First-principles data

* Si3N4, recoiling Si atom, β-Si3N4 structure, bonded to 4 N, 182-atom cell at 0 K, kicked along [0.18 -0.36 0.18 -1], 49° from pointing at a bonded neighbour, on a line that passes 0.8 Å from the Si atom 4.1 Å ahead, one trajectory after a recoil of 67.5 eV: r2SCAN molecular dynamics elapsed time t at peak PE 69.8 fs, PKA displacement at the potential energy maximum 3.96 Å, minimum N–N distance reached in the cell 1.80 Å, minimum N–Si distance reached in the cell 1.25 Å, minimum Si–Si distance reached in the cell 1.45 Å
* α-Al2O3, C_Al defect, charge +3, C1 but nearly C3 symmetry, local vibrational mode: the highest of 3: RPBE at r2SCAN's lattice (remark: its lab check passed, but had no case like this) harmonic wavenumber 1373 1/cm
* a 5-atom Au cluster on bare wurtzite ZnO(10-10), lowest form found, unreacted with the surface: DFT (PBEsol) (remark: the same calculation in r2SCAN+rVV10 missed its lab check; a larger cell may hold a lower, longer shape) binding energy per atom relative to isolated adatoms (positive = bound) 1.12 eV, energy to remove one atom from the cluster as an isolated adatom 0.99 eV, E_form per atom (vs. bulk metal) 1.09 eV, E_b/n relative to isolated gas-phase atoms (positive = bound) 2.65 eV, energy to split into supported clusters of 3 and 2 atoms 1.10 eV
* C (P6_3/mmc), graphite-type structure, uniaxial tension along [2-1-10], all other stress components relaxed: r2SCAN+rVV10 Young's modulus E in the linear elastic regime 1077 GPa